Calculated properties

## SnMgO2 (space group Aem2, no. 39), 2D form, layer count 2
DFT (LDA) results
remark: doubtful: the cell isn't fully relaxed
conduction-band effective mass: 0.56 m₀

## Ag4GeCS6 (space group Cm, no. 8)
DFT-PBE results
conduction-band effective mass: 0.52 m₀

## ordered AlAs0.75P0.25 (space group P-43m, no. 215)
DFT-PBE results
conduction-band effective mass: 0.30 m₀

## 3R-WS2 (space group R3m), sheet, 1 layer
PBE+rVV10L results
conduction-band effective mass: 0.30 m₀

## SnPtS4 (space group P2/m, no. 10)
DFT (LDA) results
conduction-band effective mass: 0.45 m₀

## antimony telluride (space group Pnma, no. 62), 2D form, 1-layer
PBE+D3(BJ) results
conduction-band effective mass: 0.11 m₀

## Sr3CaZn2N4 (space group Amm2, no. 38)
PW91 results
conduction-band effective mass: 0.35 m₀

## HfSn5C6 (space group P31m)
DFT-PBEsol results
remark: doubtful
conduction-band effective mass: 0.42 m₀